{"formula": "ordered Cd0.5Zn0.5Te0.5Se0.5", "sg": "R3m, rhombohedral", "xc": "PET-OMAD-S (machine-learned potential)", "remark": "doubtful: the cell and its end members may not have kept one structure", "ΔE_mix vs. R3m CdZnSe2 and R3m CdZnTe2 [meV per atom]": -10.30}